ωB97M-V//ωB97X-D3(BJ) predicts that gaseous GeCl(NEtMe) (name: chloro(ethylmethylamido)germanium) (remark: not checked against measurements) has an EA_ad of 0.53 eV. r2SCAN+rVV10 predicts that Cr single atom + 2 V_S2 (adjacent columns) in free-standing 1H-MoS₂ monolayer (adsorption geometry, 77-atom sheet under periodic boundary conditions) has a HOMO energy relative to the vacuum level on the atom's side of -5.65 eV and an E_LUMO − E_vac (atom side) of -4.87 eV.